When the (113) surface of HfW15B16 in C2 is calculated with DFT (r2SCAN), the surface energy is 2.46 J/m2.
We ran r2SCAN+rVV10 on C6H4SBr2 in P2_1/c and found that its formation energy is 0.05 eV/atom.
When the (10-12) surface of Ta2V3Si in P63/mmc is calculated with DFT (r2SCAN), the surface energy is 2.94 J/m2.
When orthorhombic lithium copper vanadate is calculated with DFT (r2SCAN), the Debye mean of the sound speeds is 3.78 km/s, the highest sound speed in any direction is 7.83 km/s, the lowest sound speed in any direction is 2.77 km/s, the acoustic impedance of a polycrystal is 27.4 MRayl and the least lattice thermal conductivity at 300 K by Cahill's model is 1.29 W/(m K).
We ran DFT (r2SCAN) on In4GeSb2Te in I-4 and found that its volume is 34.0 Å³/atom.
We ran r2SCAN+rVV10 on Cs2Mn3S4 in Ibam and found that its formation energy is -1.34 eV/atom.
We ran r2SCAN+rVV10 on ordered MgTe0.75S0.25 in Pmm2 and found that its lowest optical vibration at Γ is 48 cm⁻¹ and its highest vibration at Γ, with the longitudinal shift is 356 cm⁻¹.
When ordered W0.4Mo0.6(107) in I4/mmm is calculated with DFT (r2SCAN), the work function is 4.36 eV.